First-principles data

compound & space group & system & theory & remark & result \\
\hline
amorphous In-Zn mixed oxide with a molar In-to-Zn ratio of 5:1 & - & In atom (bonded to 6 O at 2.11 to 2.24 Å), non-defective cell, melt-quench realization 7 & DFT (r2SCAN) & such values missed their lab check, which had only other elements; a learned potential made the glass & quadrupole coupling C_Q of ¹¹⁵In 116 MHz; field-gradient asymmetry η 0.76 \\
Zr–N bond scission in ZrF3-NH2 (oxidized Zr nitride surface cluster) by aqueous HF in the presence of H3O⁺ & - & 3 extra explicit H2O, [preassociated etchant] = 1 M, via initial coordination of the entering group to the metal & ωB97M-V/SMD//B3LYP-D4 & this method missed its lab check; includes the metal's uptake of water; the metal may hold too few waters & electronic energy of the reactant complex relative to the separated reactants -250.7 kJ/mol; electronic energy of the first transition state relative to the separated reactants (Zr-F forms and H transfer) -228.8 kJ/mol; electronic energy of the intermediate relative to the separated reactants (with the bond whole and a new group other than water on the metal) -256.5 kJ/mol; electronic energy of the second transition state relative to the separated reactants (Zr-N breaks and H transfer) -207.1 kJ/mol; electronic energy of the product complex relative to the separated reactants -302.1 kJ/mol \\
gaseous Bi(OMe)3 & - & name: trimethoxobismuth & binary-encounter-Bethe (BEB) theory on G0W0 levels//ωB97X-D3(BJ) & not checked against measurements & total electron-impact ionization cross section at 70 eV 19.2 Å²; total electron-impact ionization cross section at 100 eV 18.9 Å²; total electron-impact ionization cross section at 200 eV 15.3 Å²; total electron-impact ionization cross section at 500 eV 9.10 Å²; total electron-impact ionization cross section at 1000 eV 5.54 Å² \\
titanium disilicide & Fddd & point defect Bi_Ti & optB86b-vdW on r2SCAN geometries & not checked against measurements & solution energy (against bulk Bi and bulk Ti) 5.78 eV \\
c-indium oxide & - & point defect As_O, M_tot = 0 μ_B at q = +5, M_tot = 1 μ_B at q = +4, metastable state at q = +5 & DFT (r2SCAN) & it has rearranged away from the named sites; one charge is never the lowest (negative U); an unsure charge correction; one vibration describes it poorly; from an extrapolated curve; such barriers missed their lab check, and real ones can be far lower & classical capture barrier from the configuration-coordinate curves (electron capture at charge +5) 0.23 eV; Marcus capture barrier (electron capture at charge +5) 0.05 eV \\
hcp Ru (11-21)[1-100] symmetric tilt grain boundary containing Hf & - & segregation site: most open Ru, boundary area per solute atom = 0.84 nm² & DFT (r2SCAN) & this method missed its lab check & segregation energy from a substitutional site in bulk Ru (negative if bound) -0.50 eV \\
surface reaction CH3CH2I* → CH2CH2I* + H* on the (111) face of iridium at an initial methylcyclopentadienyl (MeCp) coverage of 1.9 nm⁻² & - & in-plane cell area 1.61 nm² & harmonic transition-state theory on rev-vdW-DF2 & this method missed its lab check on clean surfaces' barriers; any barrier to entering the layer is left out; further bonds break past the saddle & log10 of the reaction probability per collision from the gas (300 °C, if the layer doesn't block it) 0.0 \\
rhodium interstitial in amorphous ZrSiO4 & - & averaged over the lowest-energy site in each cell & PBEsol on r2SCAN geometries & not checked against measurements; a learned potential made the glass & transition level above valence band (+3/+1) 1.13 eV; transition level above valence band (+1/-1) 2.74 eV \\
reaction CN* → C* + N* on Sc/Si-terminated ScSi(010) (axes c < a < b) & - & - & harmonic transition-state theory on optB88-vdW//rev-vdW-DF2 & the same calculation in rev-vdW-DF2 missed its lab check on barriers; a lower minimum than the products' lies just after the saddle & log10 of the backward rate constant in s⁻¹ (300 °C, per site at unit coverages) 4.4 \\
vacancy-compensated Lu-doped Pca2₁ HfO2, Lu on 6.25% of cation sites and vacancies on 1.56% of O sites & - & film constrained in plane to the (111) net of the polar phase, biaxially strained by 0%, own lowest-energy orientation, alloy modeled by one Hf30Lu2O63 SQS & r2SCAN+rVV10 & - & mean Bader charge of Lu 2.21 e; mean Bader charge of Hf 2.73 e; mean Bader charge of O -1.37 e \\
bulk diffusion of Cl in Cu & - & - & rev-vdW-DF2 & the same calculation in r2SCAN missed its lab check & migration barrier of the pair of substitutional Cl and a vacancy on Cu sites 1.03 eV \\
m-zirconia & - & F_O-F_i complex, charge -1, spin 1/2, on the O site with 3 Zr at a mean 2.09 Å, about C1 symmetry, nucleus: F with 3 Zr at 2.19 to 2.34 Å, 1 F at 2.27 Å and 1 O at 2.39 Å, part of the defect, 2.31 Å from the atom with the most spin & PBEsol on HSE06 geometries & in a test radical the isotropic part was over 25% off the all-electron value & isotropic ¹⁹F hyperfine coupling a 10.3 MHz; axial ¹⁹F hyperfine coupling b (A∥ = a + 2b) 10.2 MHz \\
reaction Al(CH3)3* → Al(CH3)2* + CH3* on Al-terminated θ-CuAl2(001) precovered with 1.1 iPr-amd per nm² & - & 1.83 nm² cell, iPr-amd: N,N'-diisopropylacetamidinate & RPBE//rev-vdW-DF2 & the reactant is unbound in this method, so this means little & activation barrier from the adsorbed reactant 0.28 eV \\
reaction RuCl2(CO)3* → RuCl2(CO)2* + CO* on Ru/Si-terminated CsCl-type RuSi(110) precovered with 10.3 H per nm² & - & in-plane cell area 0.97 nm² & rev-vdW-DF2 & - & Ru-C distance in the transition state (breaking bond) 2.84 Å; magnitude of the transition state's imaginary frequency (rigid slab) 15 cm-1; net Bader charge on the adsorbate in the transition state -0.93 e; zero-point correction to the forward barrier 0.01 eV \\
wurtzite aluminum nitride & - & point defect N_i, spin state with total moment 1 μB for defect charge -2 and 0 μB for defect charge -3 & DFT (r2SCAN) & one charge is never the lowest (negative U); such values missed their lab check & relaxation energy (charge -2, from the geometry of charge -3) 1.31 eV; Huang Rhys factor (charge -2, from the geometry of charge -3) 24; effective phonon energy (charge -2, along the -2/-3 configuration coordinate) 50 meV; relaxation energy (charge -3, from the geometry of charge -2) 1.70 eV; Huang Rhys factor (charge -3, from the geometry of charge -2) 26; effective phonon energy (charge -3, along the -2/-3 configuration coordinate) 63 meV \\
silicon dangling bond with two Si neighbors and one O neighbor, near the interface between Si(001) and HfO2 & - & 0.6 Å into the Si from interface 2, the lower (001) face of Si against HfO2, total charge 0, reaction: Si-H + H2O → Si-OH + H2 & hybrid DFT (HSE06) & one path at one site in one model; more than one step, with one saddle converged; not checked against measurements & forward barrier 1.71 eV; reverse barrier 2.49 eV \\